crystal; space group; system; method; remark; result
an isolated pair of neutral Mg and Au atoms; -; lowest electronic state found, the interaction energy over the bare nuclei's repulsion; scalar-relativistic r2SCAN; not checked against measurements; "interatomic screening function at 2 Å separation -0.000126; interatomic screening function at 2.2 Å separation -0.000296"
breaking of the Ge-O bond in a cluster model of GeO2, Ge(OH)F2-OGe(OH)3, on reaction with F⁻ in the aqueous phase; -; 3 additional explicit waters, etchant concentration 1 mol/L, associative mechanism, alternative to the lowest-energy path located; PBE0-D3(BJ)/SMD//B3LYP-D4; this method missed its lab check; Gibbs energy of activation at 25 °C taken as the largest increase from the reactants or any preceding minimum 38.2 kJ/mol
AlBrI adsorbate on Al3Ti(110), Al-terminated; -; -; rev-vdW-DF2; -; "shortest interfacial Al–Ti bond, adsorbate Al to surface Ti 2.58 angstrom; shortest bond from adsorbate Al to surface Al 2.89 angstrom; shortest interfacial Br–Al bond, adsorbate Br to surface Al 2.75 angstrom; shortest interfacial I–Al bond, adsorbate I to surface Al 3.00 angstrom; Al–Br bond length in the adsorbate 2.43 angstrom; Al–I bond length in the adsorbate 2.64 angstrom"
gas-phase dissociation Zn(SMe)⁻ → Zn + SMe⁻; -; -; ωB97M-V//ωB97X-D3(BJ); not checked against measurements; dissociation energy at 0 K 0.79 eV
gas-phase reaction SeH(OMe) → SeH + OMe; -; -; ωB97M(2)//PBE0-D3(BJ); not checked against measurements; bond dissociation enthalpy at 298 K 217.6 kJ/mol
nitrogen-doped ZrO2, monoclinic P21/c polymorph, 3.12% anion-site substitution, 1.56% of O sites vacant as compensation; -; epitaxially matched to polar-phase (001) at 0% in-plane biaxial strain, oriented to minimize its own energy, Zr32O61N2 cell; r2SCAN+rVV10; -; "effective CN of Zr 6.6; mean bond length at Zr sites 2.140 angstrom; effective CN of N 3.8; mean bond length at N sites 2.138 angstrom; effective CN of O 3.4; mean bond length at O sites 2.140 angstrom"
substitutional Ti on the Ni site 0.7 Å below the Ni-terminated δ-Ni2Si(100) surface; -; axis convention b < a < c; RPBE on rescaled rev-vdW-DF2 geometries; "the same calculation in rev-vdW-DF2 missed its lab check on pure metals; the clean slab may be magnetic; a host atom moved far off its site"; Ti-on-Ni substitutional formation energy E_form with chemical potentials from the elemental solids (Ni ferromagnetic) 0.57 eV
Br-substituted hydroxylated hexagonal La2O3(0001) (rearranged OH termination, 10.0 OH replaced per nm²); -; lateral cell area of 1.20 nm²; r2SCAN+rVV10; "a rebuilt layer, which a real surface needn't reach; from a provisional projection"; "avg. ICOHP(La–O) before modification (intact back bonds, lifted surface La bound to 5 added Br) -3.29 eV; mean ICOHP after surface treatment for the intact lanthanum–oxygen back bonds of a lifted surface La attached to 5 added Br -4.89 eV"
Al/Ni-terminated NiAl(110) with adsorbed CH3Cl; -; -; rev-vdW-DF2; this method missed its lab check on binding energies; "free energy of adsorption with harmonic vibrational contributions at 200 °C and 10 Pa 0.70 eV; free energy of adsorption with harmonic vibrational contributions at 300 °C and 10 Pa 0.90 eV; free energy of adsorption with harmonic vibrational contributions at 400 °C and 10 Pa 1.10 eV"
amorphous HfO2 with 6.7 OH/nm²; -; "reaction AcOH → OAc* + H* (by O-H scission; AcOH = acetic acid), lateral cell area: 1.19 nm²"; optB88-vdW//r2SCAN+rVV10; "not checked against measurements; one patch of a glass that a learned potential made; other bonds change too"; reaction energy from the separated reactants to the adsorbed products -1.41 eV
compacted amorphous SiO2; -; one N2 molecule, lowest-energy interstitial site of one cell, centre 2.56 Å from the nearest pristine host atom, shortest contact with the host N···O 2.74 Å; rev-vdW-DF2 on r2SCAN+rVV10 geometries; "not checked against measurements; the glass is a bond-switching model"; energy of solution from the gas phase (negative if energetically favourable) 0.06 eV
pristine Ru(0001); -; "reaction [C4H4S]* + Ru(tmm)(CO)3 → [C4H4S]Ru(tmm)(CO)2* + CO (Ru(tmm)(CO)3 = tricarbonyl(trimethylenemethane)ruthenium) at a full inhibitor layer of thiophene (bound by thiophene → C4H4S*; 2.5 per nm²), lateral cell area: 1.57 nm²"; rev-vdW-DF2//r2SCAN+rVV10; not checked against measurements; reaction energy from the separated reactants to the adsorbed products -1.35 eV
anosovite-type Ta3N5; -; copper on the tantalum site, Wyckoff position 8f, coordinated by 6 N at 2.09 Å on average; r2SCAN with HSE06 band edges; this method missed its lab check on levels; "ZPL for capture of a valence-band hole (initial charge state +1) 1.16 eV; Franck-Condon shift dFC for capture of a hole by a center of charge +1 0.46 eV; mean energy of the phonons coupled to hole capture by a centre of charge +1 97 meV; lower-bound estimate of the Huang–Rhys parameter S for hole trapping in charge state +1 4.7; classical hole capture barrier (q = +1) 0.26 eV; emission bandwidth at 300 K for hole capture by a center of charge +1 0.51 eV"
Si; Fd-3m; ordered alloy with B on 1 of 32 Si sites, electrically neutral I-43m cell of Si31B, shear loading along [11-2] on (111), fully relaxed apart from the imposed shear; DFT (r2SCAN); -; "normal strain εn across the shear plane at γ = 1.4% 0.0 %; normal strain εn across the shear plane at γ = 3.5% 0.0 %; normal strain εn across the shear plane at γ = 7% 0.0 %; normal strain εn across the shear plane at γ = 10.5% 0.0 %; normal strain εn across the shear plane at γ = 14% 0.0 %; normal strain εn across the shear plane at γ = 17.5% -0.1 %"
clean (010)-oriented NiSi surface (Pnma convention, b shorter than a and c); -; "surface Ni atom (bonded to 4 Si, and to C of the adsorbate; 0.3 Å above the adsorbate-free surface's top heavy atom) beside reacted Ni(CO)4 (split into C3NiO3 (on Ni and Si) and CO (on Ni)), adsorbed at an areal density of 0.89/nm²"; PBEsol ΔSCF on r2SCAN+rVV10 geometries; "its lab check passed, but had no case like this; the thin slab distorts; the surface is metastable, as it has a lower form; its calibration, in a metal, may not carry over; other products may be lower"; binding energy of the Ni 2p3/2 photoemission line (zero at the Fermi level, calibrated using one measured line) 853.61 eV
reaction Mo((CH3)3CN)2(N(CH3)2)2* → Mo((CH3)3CN)2(N(CH3)2)* + N(CH3)2* on Si-terminated tetragonal MoSi2(112); -; -; rev-vdW-DF2; "this method missed its lab check; the saddle has no imaginary mode on a rigid slab; the barrier may be too low, as DFT didn't follow the whole path"; "barrier height from the adsorbed reactant to the transition state 0.30 eV; apparent activation energy relative to the gas-phase reactant -2.78 eV"